Formula & Symmetry & Case & Theory & Remark & Result & experiment \\
\hline
MgTaNi2 & P4/mmm & (110) surface, 8.7 Å film & PBEsol & - & electronic density of states near the Fermi level (within about 0.2 eV) 0.593 states/eV per atom & - \\
Mg4Pd2Sn5 & P2/m & neutral Sn vacancy (site 2 of 3), 33-atom cell & r²SCAN & - & average outward movement of the atoms coordinating the defect site -0.040 angstrom; largest host-atom relaxation distance 0.270 angstrom & - \\
SrH2S2 & P-3m1 & sheet, 4 layers & r2SCAN+D4 & - & electron band mass 0.68 m₀ & - \\
YAlSi2(10-11) surface & P-3m1, no. 164 & 10.1 Å thick & vdW-DF2 & - & electronic density of states near the Fermi level (within about 0.2 eV) 0.478 states/eV per atom & - \\
In2Sb4Te9 & Cm & - & r2SCAN+D3(BJ) & doubtful: the gap is so narrow that the bands may be inverted & electron band mass 0.20 m₀ & - \\
Mn3Fe2Co2 & R3m, no. 160 & - & r²SCAN & doubtful: it includes the strain energy of another functional's geometry & formation energy 0.54 eV per atom & - \\
MgZn2O3 & P-3m1 & (10-10) surface, 7.8 Å film & PBEsol & - & ionization potential (IP) 6.18 eV & - \\
rutile VO2 & P42/mnm & (110) surface, 6.4 Å film & PBEsol & - & magnetic moment 0.33 μB/atom & - \\
Ta2Co3Au2 & R-3m, no. 166 & neutral point defect Co_i, 28-atom host supercell & PBEsol+DMFT & - & maximum dynamically screened moment of a d shell in the paramagnetic state 0.644 μB; largest equal-time local magnetic moment of any d shell 1.535 μB & - \\
Cd2SeTe(100) surface & Pmn2_1, no. 31 & 6.7 Å thick & LDA & - & conduction band minimum below the vacuum level 4.05 eV & - \\
Ti4Sb4Te3Se & C2, no. 5 & - & SCAN+rVV10 & doubtful: it includes the strain energy of another functional's geometry & formation energy -0.61 eV per atom & - \\
IrRh2Ni2Al5(11-20) surface & R3m, no. 160 & 6.2 Å thick & HSE06 & doubtful: it includes the strain energy of another functional's geometry & surface energy per unit area 1.86 J m⁻² & - \\
rock salt uranium(III) nitride & - & - & r²SCAN & doubtful & compression modulus 198 GPa & bulk modulus = 203 GPa \\
Cs2RhF4Cl2 & I4/mmm, no. 139 & - & BEEF-vdW & - & magnetic moment 0.11 μB/atom & - \\
Be8Se7O & P3m1, no. 156 & - & PBEsol & - & formation energy -0.93 eV per atom & - \\
cadmium orthosilicate(001) surface & Fddd, no. 70 & 14.8 Å thick & r2SCAN+D3(BJ)-ATM & doubtful: it includes the strain energy of another functional's geometry & surface energy per unit area 1.11 J m⁻² & - \\